Zr2Ta3Ga4 [P2_1/c]
functional: r2SCAN
first-neighbor distance r(Ga–Ga): 2.51 Å
shortest Ta–Ga distance: 2.59 Å
shortest Zr–Ga distance: 2.75 Å

CrAmO4 [I4_1/amd]
functional: r2SCAN+U
shortest Cr–O distance: 1.70 Å
shortest Am–O distance: 2.35 Å

titanium pyroarsenate [P2_1/c]
functional: r2SCAN
shortest As–O distance: 1.66 Å
shortest Ti–O distance: 1.92 Å

SrCu4Ge2 [Cmmm]
functional: r2SCAN
shortest Cu–Ge distance: 2.41 Å
shortest Sr–Ge distance: 3.27 Å

Sc2HfTi3N6 [C2/m]
functional: r2SCAN
shortest Ti–N distance: 2.13 Å
shortest Hf–N distance: 2.21 Å
shortest Sc–N distance: 2.21 Å

Ca3Pt8Ge [R3m]
functional: r2SCAN
shortest Pt–Ge distance: 2.53 Å
first-neighbor distance r(Pt–Pt): 2.66 Å
shortest Ca–Pt distance: 2.98 Å

Ba2FeCl6 [P21/c]
functional: r2SCAN+U+rVV10
shortest Fe–Cl distance: 2.42 Å
shortest Ba–Cl distance: 3.08 Å

SrZn2Ga [Amm2]
functional: r2SCAN
first-neighbor distance r(Zn–Zn): 2.53 Å
shortest Zn–Ga distance: 2.60 Å
shortest Sr–Zn distance: 3.25 Å

Na2RuH2F8 [C2/m]
functional: r2SCAN
shortest H–F distance: 0.96 Å
shortest Ru–F distance: 1.91 Å
shortest Na–F distance: 2.35 Å

NbPd9In2 [P4/mmm]
functional: r2SCAN
shortest Nb–Pd distance: 2.74 Å
first-neighbor distance r(Pd–Pd): 2.74 Å
shortest Pd–In distance: 2.80 Å

Tl2MgBrCl3 [Immm]
functional: r2SCAN+rVV10
shortest Mg–Cl distance: 2.45 Å
shortest Mg–Br distance: 2.60 Å
shortest Tl–Cl distance: 3.10 Å

ScAlGe2 [I4/mmm]
functional: r2SCAN
shortest Al–Ge distance: 2.67 Å
first-neighbor distance r(Ge–Ge): 2.77 Å
shortest Sc–Ge distance: 2.85 Å

HfFe6Sn6 [P6/mmm]
functional: r2SCAN
first-neighbor distance r(Fe–Fe): 2.68 Å
shortest Fe–Sn distance: 2.70 Å
shortest Hf–Sn distance: 2.92 Å

Rh2NbGe [I4/mmm]
functional: r2SCAN
shortest Rh–Ge distance: 2.75 Å
shortest Rh–Nb distance: 2.75 Å

K2PaTeO6 [P4mm]
functional: r2SCAN
shortest Te–O distance: 1.92 Å
shortest Pa–O distance: 2.15 Å
shortest K–O distance: 2.98 Å

C10H11CoNO8 [P2_1]
functional: r2SCAN+rVV10
shortest H–O distance: 0.97 Å
shortest N–H distance: 1.02 Å
shortest H–C distance: 1.08 Å
shortest C–O distance: 1.24 Å
first-neighbor distance r(C–C): 1.39 Å
shortest Co–O distance: 1.99 Å

BaSbAs2 [C2/m]
functional: r2SCAN+rVV10
first-neighbor distance r(As–As): 2.46 Å
shortest Sb–As distance: 2.64 Å
shortest Ba–As distance: 3.30 Å

Y2ScCu3 [P4/mmm]
functional: r2SCAN
shortest Sc–Cu distance: 2.80 Å
shortest Y–Cu distance: 2.98 Å

RbU(BO3)2 [R-3]
functional: r2SCAN+U
shortest B–O distance: 1.37 Å
shortest U–O distance: 2.15 Å
shortest Rb–O distance: 3.00 Å

Ag5TeSe2 [I4/mmm]
functional: r2SCAN+rVV10
shortest Ag–Se distance: 2.58 Å
shortest Ag–Te distance: 3.04 Å

Na3AcBi2S6 [C2/m]
functional: r2SCAN+rVV10
shortest Bi–S distance: 2.83 Å
shortest Na–S distance: 2.84 Å
shortest Ac–S distance: 2.96 Å

Fe6GaSi [P4/mmm]
functional: r2SCAN
first-neighbor distance r(Fe–Fe): 2.53 Å
shortest Fe–Si distance: 2.53 Å
shortest Fe–Ga distance: 2.55 Å

EuTiF6 [Fm-3m]
functional: r2SCAN
shortest Ti–F distance: 1.89 Å
shortest Eu–F distance: 2.36 Å

Ba2GaGeAs [P21/m]
functional: r2SCAN+rVV10
shortest Ga–As distance: 2.38 Å
shortest Ga–Ge distance: 2.55 Å
shortest Ba–As distance: 3.12 Å

Ni5CoBr12 [C2/m]
functional: r2SCAN+U+rVV10
shortest Ni–Br distance: 2.55 Å
shortest Co–Br distance: 2.59 Å

RhPd2PtSn2 [Pmc2_1]
functional: r2SCAN
shortest Pt–Sn distance: 2.65 Å
shortest Rh–Sn distance: 2.67 Å
shortest Pd–Sn distance: 2.70 Å

Ba2ScPuO6 [Fm-3m]
functional: r2SCAN+U
shortest Sc–O distance: 2.11 Å
shortest Pu–O distance: 2.13 Å
shortest Ba–O distance: 3.00 Å

Y6Mg5Al [Cmmm]
functional: r2SCAN
shortest Y–Al distance: 3.18 Å
shortest Y–Mg distance: 3.24 Å

La4NiGa12 [Im-3m]
functional: r2SCAN
shortest Ni–Ga distance: 2.58 Å
first-neighbor distance r(Ga–Ga): 2.89 Å
shortest La–Ga distance: 3.13 Å

LaAu2Si2 [I4/mmm]
functional: r2SCAN
first-neighbor distance r(Si–Si): 2.37 Å
shortest Au–Si distance: 2.58 Å
shortest La–Si distance: 3.31 Å

HfNbFeSi2 [C2/m]
functional: r2SCAN
shortest Fe–Si distance: 2.22 Å
shortest Hf–Si distance: 2.66 Å
shortest Nb–Si distance: 2.66 Å

TlAg2HgF8 [F222]
functional: r2SCAN
shortest Ag–F distance: 2.14 Å
shortest Tl–F distance: 2.21 Å
shortest Hg–F distance: 2.25 Å